Calculated properties

compound; space group; system; functional; result
Al₄PSb₃; I-42m; -; MACE-MPA-0 (machine-learned potential); volume 27.1 Å³ per atom
In₇PAs₆; R3; Pb_In center (site 1 of 3), 1-in-14 replacement; HSEsol; calculated gap between filled and empty levels 0.000 eV